DFT results

## bare C54-TiSi2(001), reaction Ru(chd)(CO)3 → Ru(CO)3* + chd* (with further changes of bonds; Ru(chd)(CO)3 = tricarbonyl(1,3-cyclohexadiene)ruthenium), 1.57 nm² cell
optB88-vdW//r²SCAN+rVV10 results
remark: r2SCAN+rVV10 missed its lab check on barriers; a lower path may exist; includes a rearrangement of the surface; other bonds change too; the adsorbed molecule has a nearly broken bond; the slab has a lower form
activation energy from the adsorbed state: 0.64 eV

## SiMeCl3 adsorbed on Si0.5Ge0.5(100)-(2×1), with one H on each dimer atom, intact molecule, surface coverage 0.82 nm^-2
r²SCAN+rVV10 results
remark: one random arrangement of the alloy
d_min(Cl_ads···H_surf), nonbonded: 2.97 Å
maximum change in Si–Cl bond length upon adsorption: 0.006 Å
maximum change in Si–C bond length upon adsorption: -0.001 Å
maximum change in C–H bond length upon adsorption: 0.000 Å

## baddeleyite-type hafnium oxide, point defect Be_Hf, total magnetization (μB): 0 for q = 0, 1 for q = -1, metastable minimum for q = -1
DD-r²SCAN results
remark: it has rearranged away from the named sites; the same atoms are lower as another defect; one charge is never the lowest (negative U); one vibration describes it poorly; such values missed their lab check
effective vibrational quantum ħΩ at charge 0 along the generalized coordinate Q between charge states 0 and -1: 88 meV
Huang–Rhys factor for lattice relaxation after the charge-state change 0 → -1, evaluated in charge state -1: 130
effective vibrational quantum ħΩ at charge -1 along the generalized coordinate Q between charge states 0 and -1: 32 meV

## amorphous InGaZnO_x (In/Ga/Zn molar ratio 1/4/1), Ga atom (with a share of the trapped electrons; neighbours O at 1.85, 1.88 and 2.08 Å; nearest metal In at 2.65 Å; 3.49 Å from the defect) at interstitial H (charge -1; as a hydroxyl; nearest metals Ga at 2.4 Å, In at 2.4 Å, Ga at 2.6 Å, Ga at 2.7 Å and Ga at 3.3 Å)
LAK ΔSCF on r²SCAN geometries results
remark: not checked against measurements; a learned potential made the glass; metals trap two of the electrons, and in HSE06 such forms are almost never as stable as charge +1; includes a lasting rearrangement of the glass; without the cell's charged background, about 0.2 eV higher per unit of positive charge
Ga 2p chemical shift in binding energy, referenced to the average of all Ga sites in the defect-free film: -0.75 eV

## a-InGaZnO4 (low density, 5.24 g/cc), O atom (bonded to 2 In and 1 Ga; to 1 In, 1 Ga and 1 Zn without the defect; 3.81 Å from the defect) at an O vacancy holding two H (charge +2; as one H on metal and a hydroxyl; the missing O was bonded to 2 In and 2 Zn; nearest metals Zn at 1.9 Å, Zn at 2.0 Å, In at 2.3 Å, In at 2.7 Å and Ga at 3.5 Å)
r2SCAN results
remark: such values missed their lab check; a learned potential made the glass
oxygen-17 quadrupolar coupling C_Q: -2.73 MHz
ηQ: 0.50

## bare m-WO3(001) surface, ordered monolayer of the phosphonic acid C12H11O3P (R-PO(OH)2 → RPO3H* + H*, R = biphenyl-4-yl, H* on a surface anion), 3.69 molecules per square nanometre, with 2 in the computational cell
rev-vdW-DF2 results
remark: this kind of calculation missed its lab check; such tilts were far too large; protons moved, so the layer isn't quite the equation's product
mean θ_tilt (tail axis to surface normal): 29 deg

## adsorbate-free Co(0001), surface Co atom (bonded to 9 Co, and to Cl and Mo of the adsorbate; 0.1 Å above the adsorbate-free surface's top heavy atom) beside the adsorbed product of the step MoCl4* → MoCl3* + Cl* (earlier: MoCl5 dissociates at its bond to Cl), at a coverage of 1.19/nm²
PBEsol ΔSCF on r²SCAN+rVV10 geometries results
remark: its lab check passed, but had no case like this; its calibration, in a metal, may not carry over; the product may have lower forms; about the mean of a spin-split line
Fermi-referenced Co 2p3/2 XPS binding energy calibrated to a single measured peak: 778.16 eV

## alpha-quartz silica, C_O–C_O center, charge -1, spin 1/2, about C1 symmetry, nucleus: O with 2 Si at 1.60 to 1.64 Å, 2.86 Å from the atom with the most spin
DD-PBE0 on HSE06 geometries results
isotropic ¹⁷O hyperfine constant A_iso: -10.6 MHz
anisotropic part b of the ¹⁷O hyperfine interaction (A∥ = a_iso + 2b): -1.68 MHz
electric quadrupole interaction constant eQV_zz/h of O-17: -5.22 MHz
Voronoi atomic spin population ρ: 0.012 electrons

## hydroxylated monoclinic ZrO2(001) surface with a bridging OH density of 7.5 nm⁻², reaction O-H* + Hf(NMe2)4 → O-Hf(NMe2)3* + HNMe2 (first ligand exchange), slab model with a 1.07 nm² lateral cell
r²SCAN+rVV10 results
Hf-O internuclear distance across the new bond in the optimized product structure: 2.22 Å

## Ir(111) with a quarter monolayer of O adsorbed at fcc hollows in a (2×2) pattern, C atom (bonded to H and 2 C, and to Ir of the surface; C-C 1.49 to 1.54 Å, C-surface Ir 2.10 Å) of intact adsorbed pyrrole, at a coverage of 0.98/nm²
r²SCAN ΔSCF on r²SCAN+rVV10 geometries results
remark: not checked against measurements; a bond of the surface opens
core-level C 1s binding-energy shift (relative to C bonded to H and 2 C in gaseous pyrrole, after adding the adsorbate-free surface's work function): -0.56 eV
initial-state part of the C 1s shift (relative to C bonded to H and 2 C in gaseous pyrrole, after adding the adsorbate-free surface's work function): 2.46 eV
final-state (screening) part of the C 1s shift (relative to C bonded to H and 2 C in gaseous pyrrole, after adding the adsorbate-free surface's work function): -3.02 eV

## aqueous cleavage of the As-O bond of As(OH)2-OAs(OH)2 (a cluster model of the native oxide of a III-V compound of As) by H2O2 (keeping its O-O bond), plus 3 explicit H2O, etchant conc. 1 M, proceeding associatively on a path other than the lowest found
ωB97M-V/C-PCM//B3LYP-D4 results
remark: this method missed its lab check
ΔG‡ at 25 °C (maximum rise in G from the reactants or any prior minimum): 105.9 kJ mol⁻¹

## AlN(10-10), with one OH on each top Al and one H on each top N, after adsorbing 1.1 HF per nm², 0.93 nm² cell
r²SCAN+rVV10 results
remark: a rebuilt layer, which a real surface needn't reach; the starting surface has a lower form
change in the vacuum level from the unmodified surface, with potentials aligned deep in the slab: -0.86 eV

## the gas-phase protolysis Ir(CH2CHCH2)(CO)3 + HI → IrI(CO)3 + CH3CHCH2
transition-state theory with Eckart tunneling on ωB97M-V//ωB97X-D3(BJ) results
remark: this method missed its lab check on rates; part of the path wasn't followed, so the barrier may be higher
log10 of the reaction efficiency k/k_coll at 100 °C in the high-pressure limit: -8.9
log10 of the reaction efficiency k/k_coll at 200 °C in the high-pressure limit: -7.9
log10 of the reaction efficiency k/k_coll at 300 °C in the high-pressure limit: -7.3
log10 of the reaction efficiency k/k_coll at 400 °C in the high-pressure limit: -6.8

## intermediate in the aqueous cleavage of the Si-N bond of Si(OH)3-NH2 (a cluster model of silicon nitride) by F⁻ with NH4⁺, 3 further explicit waters, etchant at 1 mol/L, its parts already together, associative path; at this point: adduct
ωB97M-V/SMD//B3LYP-D4 results
Wiberg bond index of the Si–N bond to the leaving group: 0.42
net atomic charge of the silicon centre from intrinsic atomic orbitals: 1.90 e
IAO charge q(N) of the leaving atom: -0.76 e
Wiberg bond order of the new Si–F bond: 0.52

## reaction MoCl4* + SiCl3* → MoCl3* + SiCl4* on the Si-terminated Mo3Si(110) surface
RPBE//rev-vdW-DF2 results
remark: further bonds break past the saddle
ETS − EIS, with the reactants adsorbed separately as the initial state: 1.40 eV

## atomic I adsorbed on Co/Si-terminated CoSi(100)
detailed balance with unit sticking on rev-vdW-DF2 results
remark: this method missed its lab check on binding energies
log10 k_des (s⁻¹) at 200 °C: -14.5
log10 k_des (s⁻¹) at 300 °C: -9.5
log10 k_des (s⁻¹) at 400 °C: -6.1

## Hf(NMe2)4 adsorbed on bare β-Si3N4(0001), intact molecule, surface coverage 0.67 nm^-2
r²SCAN+rVV10 results
remark: partly dissociated, with a bond stretched by over 18%; the surface is metastable, as it has a lower form
sum of the net atomic Bader charges over the adsorbate: -0.27 e
vacuum level shift upon adsorption: -1.34 eV

## 4H-silicon carbide, As_Si–O_C center, 4H polytype, charge +2, spin 1/2, on the hexagonal site of C and the quasi-cubic site of Si, about Cs symmetry, nucleus: As with 3 C at 1.90 Å, part of the defect and with the most spin
DD-PBE0 on HSE06 geometries results
quadrupole coupling constant e²qQ/h of ⁷⁵As: 5.00 MHz
Voronoi atomic spin population ρ: 0.443 electrons

## clean tungsten (110) surface, reaction MoCl5 → MoCl4* + Cl* at a full inhibitor layer of methanethiol (bound by MeSH → CH3S* + ½ H2; 8.1 per nm²), less one molecule per cell,, 1.48 nm² of surface per supercell
rev-vdW-DF2//r²SCAN+rVV10 results
remark: not checked against measurements; the adsorbed precursor is ionized, so this holds only at about one per cell; the reference layer relaxed to a lower form
activation energy from the adsorbed state: 1.31 eV

## intermediate of the gas-phase ligand exchange Ir(acac)(cod) + Si2H6 → IrH(cod) + CH3C(O)CHC(CH3)OSiH2SiH3, singlet, whose only reacting bonds are the old Ir-O and the new Ir-H; acac: acetylacetonate, cod: 1,5-cyclooctadiene
ωB97X-D3(BJ) results
d(Si–O) for the bond formed by the reaction: 3.15 Å
Mayer bond order (MBO) of the Si–O bond created during the reaction: 0.00

## near-interface O vacancy in Al2O3/Ge(001), 0.4 Å into the amorphous Al2O3 from interface 1, the upper (001) face of Ge against Al2O3, total charge +1, reaction: H in the O vacancy → the vacancy + H on a nearby anion
HISS + transition-state theory with a kT/h prefactor results
remark: one path at one site in one model; an end point may not be fully relaxed; may include a change elsewhere in the stack; more than one step, with one saddle converged; not checked against measurements
order of magnitude, log10(k/s⁻¹), of the forward rate with zero-point vibrational energy correction at 125 °C: -9.6
order of magnitude, log10(k/s⁻¹), of the forward rate with zero-point vibrational energy correction at 400 °C: -0.2

## reaction cyclo[C(CHC)CHCHCHCH]* → CHCHCHC(CH)CHC* on Ru(0001) precovered with 3.9 O per nm², slab area 1.02 × 10⁻¹⁴ cm² per cell
RPBE//rev-vdW-DF2 results
remark: the layer rearranges into a higher form than its reference, and a lower one may exist
Ea from the adsorbed reactant: 1.18 eV
reverse activation barrier from the adsorbed product: 0.47 eV

## amorphous Al2O3 with 7.2 OH per nm², Cl atom (in Cl3Hf; bonded to Hf; Cl-Hf 2.42 Å) of the adsorbed product of the step O-H* + HfCl4 → O-HfCl3* + HCl, coverage 0.90 per nm²
HSE06 ΔSCF on r²SCAN+rVV10 geometries results
remark: its lab check passed, but had no case like this; one small patch, and a learned potential made the glass; the surface is metastable, as it has a lower form; the product may have lower forms
Cl 2p3/2 binding energy (referenced to the vacuum level of the adsorbate-free surface, calibrated to one measured line): 203.70 eV

## Si at the coincidence interface of Ru(0001) with N-terminated TiN(111), one solute atom per 1.01 nm², matched at 16:13 surface cells, rotated by 13.9°, TiN strained by 0.3% and 0.3%
PBEsol results
remark: not checked against measurements; an idealized interface, with no sites tried inside the TiN
segregation energy at the most stable site, relative to a substitutional site in bulk Ru (negative = favorable segregation): -0.62 eV